With r2SCAN+D3(BJ), we obtain for the (11-20) surface of Hf2TiNbN4 (R3m) (4.7 Å film) (remark: doubtful: it includes the strain energy of another functional's geometry) a surface formation energy of 3.16 J/m2.

Calculations on Cs2TlRuF6(110) (Fm-3m, #225) (d_slab = 6.5 Å) with r²SCAN yield a surface formation energy of 0.15 J/m2.

Calculations on a (100) surface slab of CaCuP2 (around 10 Å in thickness, indices relative to the ordered structure's axes, outermost Ca exchanged for La) with HSEsol yield a total magnetic moment per atom of 0.03 μB per atom.

Calculations on ZnCd5SnO8 (Immm, #71) with r²SCAN yield a cell volume per atom of 13.4 Å3/atom.